Task: estimate the DFT-HSE06 result for O8SrTiV2 [No. 12].
Answer: calculated minimum direct band gap 3.90 eV and calculated fundamental gap including spin–orbit effects 3.82 eV

Q: What does DFT-r2SCAN give for MgMoPd6 [No. 123]?
A: The 11 component of the elastic stiffness tensor in Voigt notation is 309 GPa, the 12 component of the elastic stiffness tensor in Voigt notation is 85.8 GPa, the 13 component of the elastic stiffness tensor in Voigt notation is 146 GPa, the 33 component of the elastic stiffness tensor in Voigt notation is 278 GPa, the 44 component of the elastic stiffness tensor in Voigt notation is 117 GPa and the 66 component of the elastic stiffness tensor in Voigt notation is 55.2 GPa.

Task: estimate the DFT-r2SCAN result for La2NiIr4P3 [P-4m2].
Answer: ρλ product along the least favorable axis 60.0 ×10⁻¹⁶ Ω m² and transport spin polarization Pt 43 %

Q: What does DFT-r2SCAN give for Mg8PtZn2 [No. 12]?
A: The ρλ product along the least favorable axis is 16.7 ×10⁻¹⁶ Ω m².